DFT results

amorphous Ga-Zn oxide (Ga:Zn = 1:2), Ga atom (bonded to 4 O at 1.85 to 1.88 Å), defect-free, quenched sample 7 by r²SCAN with semicore states (remark: such values missed their lab check; a learned potential made the glass) -> quadrupole coupling C_Q of ⁷¹Ga 12.4 MHz
bilayer of H-WSeTe (Se-W-Te from the bottom) in AbA BaB stacking, stacking order: bottom → top, anions: uppercase by rev-vdW-DF2 with spin-orbit coupling (remark: not checked against measurements) -> valence band maximum relative to the vacuum above (at K) -4.027 eV, share of the valence band maximum on layer 1 from the bottom 98 %, share of the valence band maximum on layer 2 from the bottom 2 %, conduction band minimum relative to the vacuum above (at 0.58 of the way from Γ to K) -3.504 eV, share of the conduction band minimum on layer 1 from the bottom 9 %, share of the conduction band minimum on layer 2 from the bottom 91 %
organosilicate glass (SiCOH) with CH3/Si = 1 (Si22C22O33H66 model), reaction Si-CH3 + CH3OH → Si-OCH3 + CH4 of one molecule with one Si-CH3 bond, at one 1.85 Å bond picked for a low product, with the attacked Si bonded to 3 O and 1 C, and the leaving C to 3 H and 1 Si at angles of 111°, 111° and 112° to the bond, with the molecule beside it, before it reacts by r²SCAN+rVV10 (remark: the glass is a bond-switching model) -> Bader charge of the attacked Si 3.16 e, Bader charge of the leaving C -0.84 e, Bader charge of the molecule's O -1.18 e, Bader charge of the transferred H 0.61 e
GaN (10-10) slab with every top Ga bonded to one NH2 and every top N to one H, plus 1.0 adsorbed HCl per nm², reaction HCl(g) → HCl(surface, split or whole), 0.99 nm² supercell by rev-vdW-DF2//r²SCAN+rVV10 (remark: not checked against measurements) -> mean reaction energy (from zero up to this coverage) -1.52 eV
amorphous In-Ga-Zn oxide (In:Ga:Zn = 2:3:1), O atom (bonded to 1 In, 2 Ga and 1 Zn; 3.59 Å from the defect) at an O vacancy (charge 0; the missing O was bonded to 1 In, 1 Ga and 1 Zn; nearest metals In at 1.8 Å, Ga at 2.0 Å, Zn at 2.2 Å, In at 3.3 Å and In at 3.5 Å) by r²SCAN (remark: such values missed their lab check; a learned potential made the glass; includes a lasting rearrangement of the glass) -> quadrupole coupling C_Q of ¹⁷O -3.18 MHz, field-gradient asymmetry η 0.89
α-cristobalite SiO2(101) with 4.9 single silanols per nm², reaction O-H* + Cr(acac)3 → O-Cr(acac)2* + Hacac (first ligand exchange), 1.63 nm² cell by r²SCAN+rVV10 (remark: this method missed its lab check on barriers; the path ends above the lowest product, and the step's own rise may be far lower; the saddle may be that of another motion) -> overall barrier (largest rise from any state to a later one, desorption included) 1.66 eV
SiO2/4H-SiC (polar faces, model 4), C atom (bonded to 2 H at 1.09 to 1.10 Å and 2 C at 1.61 Å; bonded to the added H; 0.5 Å into the 4H-SiC from the interface at the Si face (0001) of 4H-SiC) at a regular C-C bond with added 2 H (charge 0; 0.6 Å into the 4H-SiC from the interface at the Si face (0001) of 4H-SiC) in a stack by r²SCAN ΔSCF on HSE06 geometries (remark: atoms' shifts narrowly missed their lab check; one small model of the interface; the named bond stays whole, and another breaks) -> core-level C 1s binding-energy shift (relative to the same atom without the defect) -0.44 eV
ordered In0.75Al0.25As (P-43m), Mn-for-In substitution (Mn_In), ordered alloy by HSE (remark: this method missed its lab check) -> highest stable charge 0.00 e, lowest stable charge -1 e
aqueous species Ti(NH2OH)(H2O)5³⁺, octahedral, doublet, ligand bound by 1 O on N, protonated at amine N; ligand, in any protonation state: hydroxylamine by ωB97M-V/SMD//B3LYP-D4 with no outer waters -> HOMO energy -9.622 eV, LUMO energy (may be a diffuse state) 0.043 eV, continuum solvation energy -1870.7 kJ/mol, dipole moment (about the center of mass) 5.99 D
titanium aluminum nitride TiAlN2 (I4_1/amd), Nb-for-Ti substitution (Nb_Ti), ordered alloy by PBEsol on r²SCAN geometries (remark: not checked against measurements) -> solution energy (against bulk Nb and bulk Ti) 1.59 eV
AlN (aluminum nitride), P-for-Al substitution (P_Al), charge state -2, Cs symmetry by r²SCAN -> mean distance from P to 2 N neighbours (for the defect's P) 1.844 Å, net spin moment 0 μB
Pt2Al3 intermetallic (P-3m1), freestanding 0.76-nm-diameter nanowire oriented along the [2-1-10] direction, 12 atoms per unit cell, composition Al7Pt5 by r²SCAN (remark: not checked against measurements) -> excess energy over the bulk crystal (0 K, surplus atoms referred to Pt metal) 1.040 eV/atom, excess energy per nominal surface area (0 K, surplus atoms referred to Pt metal) 1.99 J/m²
amorphous In-Ga-O with In:Ga = 1:5, O atom (bonded to 3 Ga; 3.73 Å from the defect) at interstitial H (charge -1; as a hydroxyl; nearest metals Ga at 2.4 Å, Ga at 2.5 Å, Ga at 2.5 Å, Ga at 2.7 Å and Ga at 2.8 Å) by r²SCAN (remark: not checked against measurements; a learned potential made the glass; metals trap two of the electrons, and in HSE06 such forms are almost never as stable as charge +1; without the cell's charged background, about 0.2 eV higher per unit of positive charge; with the core hole its sign may differ) -> initial-state O 1s binding-energy shift (relative to its element's mean in the defect-free film) 0.60 eV, initial-state O 1s binding-energy shift (relative to the same atom without the defect) -0.14 eV
monoclinic hafnium oxide (P2_1/c), complex formed by a Mg-for-Hf substitution and a W-for-Hf substitution (Mg_Hf–W_Hf), defect charge of 0 by r²SCAN -> Bader charge of O (one atom 3.1 Å from the defect's centre) -1.30 e, Bader charge of O (one atom 3.3 Å from the defect's centre) -1.28 e, Bader charge of O (one atom 3.4 Å from the defect's centre) -1.38 e, Bader charge of O (one atom 3.8 Å from the defect's centre) -1.30 e, Bader charge of O (one atom 3.9 Å from the defect's centre) -1.35 e, Bader charge of Hf (mean over 2 atoms 4.4 Å from the defect's centre) 2.65 e
breaking of the Ge-O bond in a cluster model of GeO, Ge(OH)-OGeOH, on reaction with HF in the aqueous phase, extra explicit waters: 3, etchant: 1 M, mechanism: associative by ωB97M-V/SMD//B3LYP-D4 (remark: this method missed its lab check) -> electronic energy of the reactant complex relative to the separated reactants -29.2 kJ/mol, electronic energy of the first intermediate relative to the separated reactants (adduct) -93.6 kJ/mol, electronic energy of the second transition state relative to the separated reactants (2 H transfers) -59.3 kJ/mol, electronic energy of the second intermediate relative to the separated reactants (adduct) -78.0 kJ/mol, electronic energy of the third transition state relative to the separated reactants (H transfer) -70.0 kJ/mol, electronic energy of the third intermediate relative to the separated reactants (adduct) -82.0 kJ/mol
beta-silicon nitride (P6_3/m), Nb-for-Si substitution (Nb_Si), charge -1, spin 1, about Cs symmetry, nucleus: Si with 4 N at 1.66 to 1.76 Å, 3.03 Å from the atom with the most spin, mean of 2 alike by DD-PBE0 on HSE06 geometries (remark: the isotropic part lacks core polarization) -> isotropic ²⁹Si hyperfine coupling a -15.1 MHz, axial ²⁹Si hyperfine coupling b (A∥ = a + 2b) -0.87 MHz